InGaZnO4 (R3m), +1% uniaxial strain along [11-20] | AM05 (remark: doubtful) | hole conductivity effective mass (directional harmonic mean) 1.039 mₑ